{"compound": "tetragonal perovskite BTO", "system": "substitutional cerium impurity at the barium site (Ce_Ba)", "method": "DD-RSH-CAM", "remark": "the perfect host is probably unstable at 0 K; not checked against measurements", "zero-phonon line for electron capture in charge state +2 [eV]": 2.26, "Franck-Condon shift d_FC for capture of an electron by a center of charge +2 [eV]": 1.55, "mean phonon energy E_ph for capture of an electron by the +2 charge state [meV]": 66, "Huang–Rhys factor S (lower bound, electron capture, q = +2)": 23.5, "classical barrier for nonradiative electron capture in the +2 charge state [eV]": 0.08}
{"compound": "Al3Ru2", "space_group": "I4/mmm", "system": "solute V atoms, chemical-potential range limited by precipitation of the pure elements or by vacancies forming spontaneously, without other compounds as competing phases", "method": "PBEsol on r²SCAN geometries", "remark": "the same calculation in r2SCAN missed its lab check", "equilibrium E_a for Al-vacancy-assisted diffusion from the ground-state site, Ru-rich [eV]": 2.92, "equilibrium activation energy Q for diffusion via Al vacancies in the Al-rich limit, measured from its lowest-energy site [eV]": 4.74}
{"compound": "hydroxylated monoclinic HfO2(-111) surface (2.3 terminal OH/nm², 2.3 bridging OH/nm²)", "system": "C atom (bonded to 2 H, N and C; one of 4 alike) of intact adsorbed SiH2(NEt2)2, coverage = 0.57/nm2", "method": "r²SCAN+rVV10", "C–H bond length [angstrom]": 1.09, "C–N bond length [angstrom]": 1.49, "bonded C–C distance [angstrom]": 1.53, "vertical distance above the highest heavy atom of the adsorbate-free surface [angstrom]": 1.7}
{"compound": "gaseous CO", "system": "name: carbon monoxide", "method": "binary-encounter-Bethe (BEB) theory on G0W0 levels//ωB97X-D3(BJ)", "remark": "not checked against measurements", "total ionisation cross section σ_ion for 15 eV electrons [Å²]": 0.0389, "total ionisation cross section σ_ion for 20 eV electrons [Å²]": 0.431, "total ionisation cross section σ_ion for 30 eV electrons [Å²]": 1.37, "total ionisation cross section σ_ion for 50 eV electrons [Å²]": 2.31, "total ionisation cross section σ_ion for 70 eV electrons [Å²]": 2.65, "total ionisation cross section σ_ion for 100 eV electrons [Å²]": 2.75}
{"compound": "a-InGaZnO4 (low density, 4.75 g/cc)", "system": "Ga atom (neighbours O at 1.88, 1.90 and 1.92 Å; nearest metal Ga at 2.81 Å; 1.78 Å from the defect) with the most spin in its sphere at an O vacancy with two H 3.0 Å away (charge +1; as H2; the missing O was bonded to 1 Ga and 2 Zn; the metals nearest to the vacant site are Ga at 1.8 Å, Zn at 2.6 Å, Zn at 2.8 Å, In at 3.1 Å and Ga at 3.7 Å)", "method": "DFT (r2SCAN)", "remark": "not checked against measurements; a learned potential made the glass; the structure isn't a minimum in HSE06; this method's Ga and In couplings were 30 to 70% too small in two measured radicals; the isotropic part lacks core polarization; this form is never the stable one in HSE06", "isotropic average Tr(A)/3 of the ⁶⁹Ga hyperfine tensor [MHz]": 2963, "⁶⁹Ga hyperfine tensor principal component with the smallest absolute value [MHz]": 2889, "intermediate-magnitude ⁶⁹Ga A-tensor principal component [MHz]": 2891, "⁶⁹Ga hyperfine principal value (largest in magnitude) [MHz]": 3109}
{"compound": "cubic zirconium mononitride", "system": "substitutional zinc impurity at the zirconium site (Zn_Zr)", "method": "RPBE", "remark": "not checked against measurements", "Ω_rel [Å³]": -2.0, "slope of the defect formation energy versus biaxial strain in the (001) plane (tensile positive) [meV/%]": 46, "formation energy change per unit tensile strain under [100] uniaxial stress [meV/%]": 19}
{"compound": "pentamolybdenum trisilicide", "space_group": "I4/mcm", "system": "structure type W5Si3, tensile axis ∥ [100], other σ_ij = 0", "method": "DFT-PBEsol", "remark": "the same calculation in r2SCAN missed its lab check", "ideal tensile strength (first maximum of the true stress) [GPa]": 26.0}
{"compound": "a single Pt adatom at an A step (with a square microfacet) of Mg(0001)", "method": "r²SCAN+rVV10", "remark": "this method missed its lab check on metal adatoms; the adatom is metastable, as it's lower once it enters or rearranges the surface", "E_ads at the step foot (vs. free atom, negative = bound) [eV]": -6.969}
{"compound": "β-Si3N4(0001) with 6.0 NH2 and 6.0 NH per nm²", "system": "gain peak (mostly the antisymmetric N-H stretch of weakly hydrogen-bonded NH2 bonded to Hf and Si) in the infrared difference spectrum (after less before, reacting groups only, field normal to the surface, 20 cm-1 line width) of the step N-H* + HfBr4 → N-HfBr3* + HBr, 1.5 nm² cell", "method": "r²SCAN+rVV10", "remark": "not checked against measurements; the product may have lower forms", "increase in infrared intensity per cell (equivalent single line of the same height) [km/mol]": 24}
{"compound": "γ-InSe (R3m) with 2 % of the In atoms substituted by Zn, i.e. 3.4×10²⁰ Zn per cm³", "system": "bulk van der Waals crystal, ordered neutral dopants on the site next to 3 Se and 1 In in the layer's lower half along z, lattice fixed at undoped-host r2SCAN+rVV10 values, 3m site, without spin-orbit coupling", "method": "TASK on r²SCAN+rVV10 geometries", "remark": "not checked against measurements; another form is close in energy, and other methods may prefer it", "no. of itinerant holes per dopant atom": 1}
{"compound": "Si–O bond rupture by aqueous H2PO4⁻ attack on borosilicate glass modeled as the Si(OH)3–OB(OH)3⁻ cluster", "system": "3 extra explicit H2O, [etchant] = 1 M, associative pathway", "method": "r²SCAN-D4/SMD//B3LYP-D4", "remark": "this method missed its lab check; continuum solvation is poor at so high a charge", "maximum Gibbs energy rise from the reactants or any minimum to a later transition state at 25 °C [kJ/mol]": 52.1, "lg(k/s⁻¹) per bond from Eyring theory at 25 °C and c(etchant) = 1 mol/L": 3.7}
{"compound": "reaction Ir(C2H4)2(acac)* → Ir(CH3C(O)CC(CH3)O)(C2H4)2* + H* on Ir(111) precovered with 15.5 Zn per nm²", "system": "1.61 nm² cell, acac: acetylacetonate", "method": "r²SCAN+rVV10//rev-vdW-DF2", "remark": "the same calculation in rev-vdW-DF2 missed its lab check on clean surfaces' barriers; the barrier may be far too high, as the path may not begin at the reactant's lowest pose", "forward activation barrier from the adsorbed reactant [eV]": 1.30, "energy of the activated complex relative to the reactant in the gas phase [eV]": 0.27}
{"compound": "In-Ga-Zn oxide (amorphous, 1:2:1 metal atomic ratio)", "system": "O atom (neighbours Zn at 1.96 Å (which has 4 O), Ga at 1.97 Å (5 O), Ga at 1.97 Å (5 O); 2.56 Å from the defect) at an O vacancy holding one H (charge +1; as H on metal; the missing O was bonded to 1 In and 2 Zn; nearest metals Zn at 1.9 Å, In at 1.9 Å, Zn at 1.9 Å, Ga at 3.5 Å and Ga at 3.7 Å)", "method": "DFT (r2SCAN)", "remark": "not checked against measurements; a learned potential made the glass; includes a lasting rearrangement of the glass; without the cell's charged background, about 0.2 eV higher per unit of positive charge; with the core hole its sign may differ", "ΔE_B(O 1s, initial state) with respect to the pristine-film O average [eV]": 0.07, "initial-state chemical shift of the O 1s XPS binding energy from the same atom's defect-free value [eV]": 0.46}
{"compound": "reaction Ni(cyclo[C(CHCH3)CHCHCHCH])* → Ni* + cyclo[C(CHCH3)CHCHCHCH]* on Ni/Si-terminated NiSi(010) (axes b < a < c)", "method": "harmonic transition-state theory on r²SCAN+rVV10//rev-vdW-DF2", "remark": "the same calculation in rev-vdW-DF2 missed its lab check on barriers; a bond is so stretched that an adsorbate may be little more than its pieces; the barrier may be far too high, as the path may not begin at the reactant's lowest pose; the path may not begin at the reactant's pose", "log10 of the rate constant of the forward reaction in s⁻¹ at 200 °C": 1.6, "log10 of the rate constant of the forward reaction in s⁻¹ at 300 °C": 3.5, "log10 of the rate constant of the forward reaction in s⁻¹ at 400 °C": 4.9}
{"compound": "reaction Rh(cod)(Cp)* → Rh(Cp)* + cod* on Rh(111) precovered with 10.2 H per nm²", "system": "1.57 nm² cell, cod: 1,5-cyclooctadiene", "method": "harmonic transition-state theory on rev-vdW-DF2", "remark": "this method missed its lab check on clean surfaces' barriers; any barrier to entering the layer is left out; DFT didn't follow the whole path; may be too fast, as any rise to the separated fragments isn't counted", "common logarithm of the reaction probability per surface collision from the gas phase at 300 °C, layer blocking not included": -5.9}
{"compound": "aluminum arsenide", "system": "oxygen–hydrogen complex (O_As–H_i), charge 0, atom: Al with 1 H at 1.87 Å, 1 O at 1.96 Å and 3 As at 2.55 to 2.59 Å, 1.9 Å from the defect", "method": "DFT (r2SCAN)", "ground-state q_Bader(Al) [e]": 2.12, "Δq_Bader(Al) relative to the pristine bulk [e]": 0.13}
{"compound": "a-In-Ga-O (cation ratio In:Ga = 2:1)", "system": "In atom (bonded to 5 O; to 6 O without the defect; 2.99 Å from the defect) at interstitial H (charge -1; as H on metal; nearest metals Ga at 1.6 Å, In at 2.5 Å, In at 2.8 Å, In at 3.0 Å and Ga at 3.2 Å)", "method": "DFT (r2SCAN)", "remark": "not checked against measurements; a learned potential made the glass; usually not the lowest form at this charge; without the cell's charged background, about 0.2 eV higher per unit of positive charge; with the core hole its sign may differ", "ΔE_B(In 1s, initial state) with respect to the pristine-film In average [eV]": -0.10, "initial-state chemical shift of the In 1s XPS binding energy from the same atom's defect-free value [eV]": 0.07}
{"compound": "silicon", "system": "nitrogen–sulfur complex (N_Si–S_Si), charge 0, spin 1/2, about C3v symmetry, nucleus: Si with 1 N at 1.83 Å and 3 Si at 2.36 to 2.42 Å, 4.58 Å from the atom with the most spin, mean of 3 alike", "method": "r²SCAN on HSE06 geometries", "remark": "the cell is far too small for this state; sensitive to the k-mesh", "spin density integrated over the atom's Voronoi cell [electrons]": 0.021}
{"compound": "O on N's site with added H near the interface of Si3N4 on the polar faces of GaN", "system": "1.4 Å deep in GaN, interface 1, Ga-face (0001) GaN/Si3N4", "method": "hybrid DFT (HSE06)", "remark": "one site in one model; not checked against measurements", "E_bind(H) w.r.t. H_i 4.9 Å into GaN, positive if bound, E_F at CBM(GaN) [eV]": 1.76}
{"compound": "the reaction CoH(PF3)4(g) + (CH3)3CNH2(g) → Co(s) + 4 PF3(g) + 1/4 C2H4(g) + HCN(g) + 5/2 CH4(g)", "method": "ωB97M-V with measured sublimation enthalpies", "remark": "this method missed its lab check", "ΔH_298K for the reaction [eV]": 1.73}
{"compound": "gallium(III) phosphide", "system": "nitrogen–vacancy complex (N_P–V_P), defect charge of +3", "method": "DFT (r2SCAN)", "remark": "such values missed their lab check, which had only other elements; one k-point can split like atoms by about 0.3 eV", "initial-state ΔBE(Ga 2p) vs. defect-free crystal (single atom at r = 4.6 Å from defect center) [eV]": 1.45, "mean initial-state P 2p binding energy shift of 4 atoms at 5.0 Å from the defect centre, relative to the pristine crystal [eV]": 0.59, "initial-state ΔBE(P 2p) vs. defect-free crystal (single atom at r = 5.7 Å from defect center) [eV]": 0.55}
{"compound": "glassy In2O3", "system": "O atom (bonded to 3 In at 2.06 to 2.14 Å) (the higher in coupling of 2 such), pristine, quenched model 6", "method": "DFT (r2SCAN)", "remark": "such values missed their lab check; a learned potential made the glass", "¹⁷O quadrupolar coupling constant C_Q [MHz]": 5.15, "electric-field-gradient (EFG) asymmetry η": 0.66}
{"compound": "a free-standing (111) film of 6 cation layers cut from polar orthorhombic (Pca21) HfO2", "system": "polar axis c, with 1 × (OH⁻ added on the positive face and H⁺ added on the negative face), doped with 1 Si for Hf per 45 Å² cell, dopants in the middle layers", "method": "r²SCAN+rVV10", "remark": "not checked against measurements", "mean Δ bond vector, doped vs undoped, cation layer 1 from the positive end of the polarization [angstrom]": 0.01, "mean Δ bond vector, doped vs undoped, cation layer 2 from the positive end of the polarization [angstrom]": 0.03, "mean Δ bond vector, doped vs undoped, cation layer 3 from the positive end of the polarization [angstrom]": 0.11, "mean Δ bond vector, doped vs undoped, cation layer 4 from the positive end of the polarization [angstrom]": 0.32, "mean Δ bond vector, doped vs undoped, cation layer 5 from the positive end of the polarization [angstrom]": 0.14, "mean Δ bond vector, doped vs undoped, cation layer 6 from the positive end of the polarization [angstrom]": 0.03}
{"compound": "(0001) LaF3", "system": "ligand transfer F* + Ga(NMe2)3 → NMe2* + GaF(NMe2)2, which hands NMe2 to a top La atom (originally bonded to 9 F), periodic surface cell, 1.33 nm² in area", "method": "RPBE//r²SCAN+rVV10", "remark": "r2SCAN+rVV10 missed its lab check on barriers; a higher saddle may lie on the way; a lower path may exist", "E_a from the adsorbed state [eV]": 1.53, "apparent activation barrier relative to the separated reactants [eV]": 1.87, "reverse barrier height referenced to the adsorbed products [eV]": 0.37, "overall energy barrier, desorption included (largest energy rise from any state to any later state) [eV]": 1.87}
{"compound": "metal-insulator-metal stack (amorphous SiO2, Ru(0001) electrodes, O excess of 1.1 atoms/nm²)", "system": "O atom (bonded to 1 Si at 1.57 Å and 1 La at 2.19 Å with an angle of 148°; bonded to the added La; 3.7 Å into the amorphous SiO2 from the electrode's outer plane) at La on Si's site (2.8 Å into the amorphous SiO2 from the electrode's outer plane) in a stack", "method": "r²SCAN ΔSCF", "remark": "atoms' shifts narrowly missed their lab check; one small model of the interface", "O 1s core-level shift relative to the same atom in the defect-free structure [eV]": -1.94}
{"compound": "CdTe (F-43m) at a substitutional As doping level of 9.0×10²⁰ cm⁻³ (Te-site dopant fraction x = 6.25%)", "system": "periodically repeated neutral impurity, at the pure host's r2SCAN+rVV10 lattice constants, SOC not included", "method": "LAK on r²SCAN geometries", "remark": "the same calculation in HSE06 missed its lab check", "band-filling shift of the absorption edge for as many holes in the rigid bands of the dopant-free host [eV]": 0.373, "rigid-band optical mass of the undoped host at the same hole density [m₀]": 0.643, "rigid-band unscreened plasma energy of the pristine host at equal hole density [eV]": 1.39}
{"compound": "sixth transition state in the aqueous cleavage of the Si-N bond of Si(NH2)3-N(SiH3)2 (a cluster model of silicon nitride) by water (helped by H3PO4)", "system": "3 further explicit waters, etchant at 1 mol/L, associative path; at this point: H transfer", "method": "ωB97M-V/SMD//B3LYP-D4", "Wiberg bond index of the Si–N bond to the leaving group": 0.53, "intrinsic atomic orbital (IAO) charge on the Si center [e]": 1.71, "IAO charge q(N) of the leaving atom [e]": -1.21}
{"compound": "amorphous-state AlOF", "system": "ligand transfer F* + In(CH3)3 → CH3* + InF(CH3)2, which hands CH3 to a top Al atom (originally bonded to 4 F and 2 O), periodic surface cell, 1.39 nm² in area", "method": "ωB97M-V//r²SCAN+rVV10", "remark": "not checked against measurements; one site of one small amorphous model; the starting site has a lower form", "energy of the most strongly bound state found relative to the separated reactants [eV]": -1.96, "E(separated products) − E(most strongly bound state found) [eV]": 2.96}
{"compound": "SnSSe (S-Sn-Se from the bottom) on GaSe bilayer in AbbA BaC stacking", "system": "stacking listed bottom to top, anions in uppercase, layers strained to a common in-plane lattice constant", "method": "rev-vdW-DF2 with spin-orbit coupling", "remark": "not checked against measurements", "valence band edge E_v relative to the upper vacuum level (at fractional position 0.21 along the line from Γ to K) [eV]": -5.711, "contribution of layer 1 from the bottom to the valence band maximum [%]": 88, "contribution of layer 2 from the bottom to the valence band maximum [%]": 12, "M-valley conduction band edge E_c relative to the vacuum level on the upper side [eV]": -5.367, "layer-projected weight of the conduction band minimum (CBM) on layer 1 from the bottom [%]": 3, "layer-projected weight of the conduction band minimum (CBM) on layer 2 from the bottom [%]": 97}
{"compound": "glassy Ga2O3", "system": "Ga atom (neighbours O at 1.80, 1.83, 1.83 and 1.86 Å; nearest metal Ga at 3.00 Å), pristine, quenched model 8", "method": "DFT (r2SCAN)", "remark": "not checked against measurements; a learned potential made the glass", "ΔE_B(Ga 1s, initial state) with respect to the pristine-film Ga average [eV]": 0.10}
{"compound": "pristine TiN (100) facet", "system": "Cl atom (in Cl4W; bonded to W, and to Ti of the surface; one of 4 alike) of the adsorbed product of the step WCl5 → WCl4* + Cl*, coverage = 0.86/nm2", "method": "RPBE ΔSCF on r²SCAN+rVV10 geometries", "remark": "not checked against measurements; may be in another magnetic state; the product may have lower forms", "BE(Cl 2p3/2) + Φ(adsorbate-free surface) − BE(Cl 2p3/2, Cl bonded to H in HCl gas) [eV]": -5.62}
{"compound": "freely suspended single-layer graphene", "system": "one impact of a neutral 25 eV Kr atom, 0 K slab, normal-incidence trajectory whose line lies 1.10 Å and 1.11 Å from two C atoms at the top, taken at the projectile's force maximum", "method": "r²SCAN molecular dynamics", "remark": "one trajectory, not a mean", "force F exerted on the projectile [eV/Å]": 22.0, "distance r from the incident particle to the nearest C atom [angstrom]": 2.06, "depth of the incident particle beneath the highest host atom (negative when above) [angstrom]": -1.29, "projectile KE [eV]": 8.68}